DFT results

formula & symmetry & system & functional & remark & work function [eV] \\
\hline
(110) Fe₄Mn₃ surface & C2/m, #12 & d_slab = 7.6 Å & LDA & - & 5.0 \\
PdAu2Sn2Sb2 & C2/m & (110) surface, 11.9 Å film & HSE06 & - & 4.5 \\
(100) ordered In₀.₆Ga₀.₄As₀.₂Sb₀.₈ surface & Imm2, #44 & d_slab = 6.7 Å & PBEsol & doubtful & 4.6 \\
(110) Au₂Nb₃ surface & I4/mmm, #139 & d_slab = 9.5 Å & HISS & - & 4.7 \\